DFT results

crystal & symmetry & case & method & result \\
\hline
Na4Tl4Al6Si6O24BrF & P2 & (011) surface & DFT-r2SCAN & surface energy 1.03 J/m² \\
orthorhombic Zn4MgS5 & Cmc2_1 & - & DFT-HSE06 & calculated minimum direct band gap 3.70 eV \\